| Crystal | Space group | System | Functional | Calculated band gap [eV] |
|---|---|---|---|---|
| InTi2Hf3 | Cmmm | - | HSE06 hybrid DFT | 0.00 |
| Al3GaInSb5 | Imm2 | - | rVV10 | 0.47 |
| titanium orthosilicate | I-4 | +3% biaxial strain in the (001) plane | MS-B86bl | 4.12 |
| Al2BAs3 | P3m1 | - | DFT-LDA | 0.43 |